Formula; System; Functional; Remark; Enthalpy relative to the separated reactants at 298 K [kJ/mol]
reactant complex of the gas-phase oxidative addition Cu(hfac) + HCl → CuH(hfac)Cl; "singlet; hfac: hexafluoroacetylacetonate"; PW6B95-D3(BJ)//ωB97X-D3(BJ); not checked against measurements; -58.9